| Crystal | System | Functional | Remark | log₁₀ of the reaction probability per gas-surface collision at 300 °C, without blocking by the layer |
|---|---|---|---|---|
| the reaction Ru(C2H5)Cp(CO)2* → RuCp(CO)2* + C2H5* on Ru(0001) precovered with 10.1 O per nm² | 1.59 nm² cell | harmonic transition-state theory on rev-vdW-DF2 | this method missed its lab check on clean surfaces' barriers; any barrier to entering the layer is left out; may be too fast, as any rise to the separated fragments isn't counted | -3.6 |
| decomposition of surface-bound N$_{2}$H$_{4}$ to surface-bound NH$_{2}$NH and H on Mo(110) with 10.7 coadsorbed F atoms per nm² | supercell area of 1.12 nm² | harmonic transition-state theory on optB88-vdW//rev-vdW-DF2 | the same calculation in rev-vdW-DF2 missed its lab check on clean surfaces' barriers; the layer has a lower arrangement that the search missed; the layer rearranges into a higher form than its reference, and a lower one may exist; any barrier to entering the layer is left out | 0.0 |